DFT results

crystal  space group  system  theory  remark  result
the gas-phase dissociative ionization e⁻ + Ga(SiH3)2 → Ga(SiH3)⁺ + SiH3 + 2 e⁻  -  -  ωB97M-V//ωB97X-D3(BJ)  not checked against measurements  0 K thermochemical limit for the reaction 8.82 eV
single silicon solute atom on a substitutional site 1.5 Å below the (100) surface of tungsten  -  -  BEEF-vdW on rescaled rev-vdW-DF2 geometries  the same calculation in rev-vdW-DF2 missed its lab check on pure metals  E_f(Si_W) with respect to solid Si and W 0.46 eV; impurity segregation energy, E(this site) − E(same site type 4.6 Å deep) -0.44 eV
dissociative electron attachment to gas-phase MgI(NH2) yielding Mg(NH2)⁻ + I  -  -  B2GP-PLYP-D3(BJ)//ωB97X-D3(BJ)  not checked against measurements  0 K thermochemical limit for the reaction 2.53 eV
electron-induced heterolysis In(OAc)2 → In(OAc)⁺ + OAc⁻ in the gas phase  -  -  B2GP-PLYP-D3(BJ)//ωB97X-D3(BJ)  not checked against measurements  0 K thermochemical limit for the reaction 7.71 eV
the gas-phase dissociation Ni(CO)2(PH3)⁺ → Ni(CO)2⁺ + PH3  -  -  ωB97M-V//ωB97X-D3(BJ)  not checked against measurements; unsure, as CCSD(T) disagrees; the double hybrid and the other functionals disagree  dissociation energy at 0 K 1.42 eV
amorphous HfO2 with 6.7 OH/nm²  -  reaction [C4H9O3P]H* + HfCl4 → [C4H9O3P]HfCl3* + HCl at a full inhibitor layer of butylphosphonic acid (bound by BuPO3H2 + OH* → PC4H10O3* + H2O; 3.3 per nm²), less one molecule per cell,, 1.19 nm² cell  HSE06-D3(BJ)//r²SCAN+rVV10  not checked against measurements; one patch of a glass that a learned potential made; the reference layer relaxed to a lower form  ΔE_TS (vs. separated reactants) -0.99 eV; energy barrier with respect to the adsorbed state 0.98 eV; reaction energy to the adsorbed products, relative to the separated reactants -1.26 eV; energy of the separated products relative to the separated reactants -1.13 eV
amorphous InGaZnO4 (cooled at 3 K/ps)  -  O atom (bonded to 2 In, 1 Ga and 1 Zn; 3.92 Å from the defect) at interstitial H (charge +1; as a hydroxyl; nearest metals Ga at 2.3 Å, Zn at 2.4 Å, Zn at 2.5 Å, Ga at 2.6 Å and Zn at 3.2 Å)  r²SCAN  such values missed their lab check; a learned potential made the glass; the sign means little, as η is near 1  ¹⁷O quadrupole coupling constant (C_Q) 2.43 MHz; η_Q 0.97
gas-phase reaction AuCl → Au + Cl  -  -  a collision-limit estimate on PBE0-D3(BJ)  not checked against measurements  log10 of the upper-bound first-order rate constant (s⁻¹) in the high-pressure limit at 200 °C -16.8; log10 of the upper-bound first-order rate constant (s⁻¹) in the high-pressure limit at 300 °C -11.3; log10 of the upper-bound first-order rate constant (s⁻¹) in the high-pressure limit at 400 °C -7.4
wurtzite GaN containing 25 at.% scandium relative to total cations  -  (0001) film at -1% biaxial strain, one quasi-random Ga36Sc12N48 cell, single domain  LDA  not checked against measurements  elastic stiffness constant C11 313 GPa; elastic stiffness constant C12 156 GPa; elastic stiffness constant C13 130 GPa; elastic stiffness constant C33 293 GPa; elastic stiffness constant C44 75 GPa
polar orthorhombic (Pca21) HfO2 with Ca on 3.12% of the cation sites and compensating vacancies on 1.56% of the O sites  -  (001) film at +2% biaxial strain, one quasi-random Hf31CaO63 cell, uniform polarization reversal with the polar and spacer layers swapping roles  GGA-PBEsol  the same calculation in r2SCAN+rVV10 missed its lab check; real films switch at far lower fields  intrinsic E_c from the steepest slope of the path (forward) 24.4 MV/cm; backward-switching intrinsic E_c, from the steepest gradient of the energy–polarization path 16.4 MV/cm
wurtzite GaN with Zn on 12.5% of the cation sites and Sn on 12.5% of the cation sites  -  stress-free, one quasi-random Ga36Zn6Sn6N48 cell  GGA-PBEsol  not checked against measurements  a lattice parameter 3.232 angstrom; c-axis lattice constant 5.254 angstrom
the aqueous cleavage of the Si-C bond of SiF3-CH3 (a cluster model of a low-k organosilicate) by water (helped by NH3)  -  3 further explicit waters, etchant at 1 mol/L, an alternative to the lowest path found, associative path  ωB97M-V/SMD//B3LYP-D4  this method missed its lab check  largest free energy barrier at 25 °C measured from the reactants or any preceding minimum 144.4 kJ/mol
h-BN (monolayer, free-standing), defect: P_B  -  -  HSE  depends on the cell's size; a lower bound, as the guest's own compounds aren't counted; not checked against measurements  formation energy for q = 0, B-rich, with μ_P set by black P 2.99 eV; formation energy for q = 0, N-rich, with μ_P set by black P 0.32 eV
amorphous indium gallium oxide with an atomic In:Ga ratio of 3:1  -  O atom (bonded to 4 In at 2.06 to 2.26 Å), defect-free, quenched sample 2  r²SCAN  such values missed their lab check; a learned potential made the glass  ¹⁷O quadrupole coupling constant (C_Q) -2.71 MHz; η_Q 0.57
amorphous Si3N4 film surface with NH2 and NH site densities of 4.3 and 4.3 nm⁻², respectively  -  reaction N-H* + MoO2Cl2 → N-MoO2Cl* + HCl at a full inhibitor layer of phenol (bound by phenol → C6H5O* + H*; 1.7 per nm²), less one molecule per cell,, 1.16 nm² cell  r²SCAN+rVV10  one patch of a glass that a learned potential made; the slab has a lower form  Mo–N distance between the reacting atoms in the transition state 2.15 angstrom; N–H distance between the reacting atoms in the transition state 1.06 angstrom; Mo–Cl distance between the reacting atoms in the transition state 3.19 angstrom; H–Cl distance between the reacting atoms in the transition state 1.99 angstrom
CH3CH(CH3)CH3(ads) → CH3C(CH3)CH3(ads) + H(ads) on Al-terminated RuAl(100)  -  -  harmonic transition-state theory on RPBE//rev-vdW-DF2  -  log10 k_b (s⁻¹ per site, unit coverages) at 300 °C -0.4; log10 of the reactive sticking coefficient at 300 °C -20.7
a-InGaZnO (In:Ga:Zn = 4:2:3)  -  O atom (bonded to 1 In, 1 Ga and 1 Zn at 1.82 to 2.07 Å), defect-free, quenched sample 3  r²SCAN with semicore states  such values missed their lab check; a learned potential made the glass  ¹⁷O quadrupole coupling constant (C_Q) 4.25 MHz
the gas-phase reaction cyclo[CH2CH2CH2CH2CHCH] → chd + H2  -  chd: 1,3-cyclohexadiene  transition-state theory on r²SCAN-D4//PBE0-D3(BJ) with Lindemann falloff  the same calculation in ωB97M-V missed its lab check on main-group rates  log10 k(T, p) in s⁻¹ for T = 300 °C, p = 100 Pa, bath gas N2 -8.2
diamond cubic Si  Fd-3m, cubic  Sc substitutional (Sc_Si), charge 0, spin 1/2, about Cs symmetry, nucleus: Sc with 4 Si at 2.61 to 2.67 Å, part of the defect, 2.67 Å from the atom with the most spin  r²SCAN on HSE06 geometries  not checked against measurements; sensitive to the k-mesh  nuclear quadrupole coupling constant of ⁴⁵Sc 1.09 MHz
the gas-phase dissociative ionization e⁻ + AlMe(OtBu) → Al(OtBu)⁺ + CH3 + 2 e⁻  -  -  B2GP-PLYP-D3(BJ)//ωB97X-D3(BJ)  not checked against measurements  0 K thermochemical limit for the reaction 9.72 eV
orthorhombic Pca2_1 Hf0.5Zr0.5O2 doped with Ge on 6.25% of the cation sites, with uncompensated vacancies on 1.56% of the O sites  -  stress-free, one quasi-random Hf15Zr15Ge2O63 cell, single domain, axis 1 the long one and 3 along the polarization as counted from fluorite  r²SCAN+rVV10  not checked against measurements  piezoelectric stress constant e33 -1.65 C/m2; piezoelectric stress constant e31 -1.72 C/m2; piezoelectric stress constant e32 -1.65 C/m2; piezoelectric stress constant e15 -0.49 C/m2; piezoelectric stress constant e24 0.81 C/m2
bare TiN(100) surface  -  tricarbonyl(trimethylenemethane)ruthenium adsorbed on a full inhibitor layer of CF3COOH (bound by CF3COOH → C2O2F3* + ½ H2; 5.6 per nm²), less one molecule per cell,, 1.78 nm² cell  r²SCAN+rVV10  not checked against measurements; its electronic state is in doubt  energy change on adsorption of the intact molecule (negative if bound) -0.69 eV
the gas-phase reaction HMe-amd → CH3NHC(CH3)N + CH3  -  HMe-amd: N,N'-dimethylacetamidine  r²SCAN-D4//PBE0-D3(BJ)  -  molar reaction enthalpy at 298 K 292.1 kJ/mol
an NbOI2-type monolayer of NbOBr2  -  at -2% strain along the metal-oxygen chain axis with the other axis held, relaxed from a polar start  GGA-PBEsol  not checked against measurements; it has no polar well  valence band edge referenced to the upper vacuum level -5.675 eV; vacuum-aligned CBM (top-side vacuum reference) -4.959 eV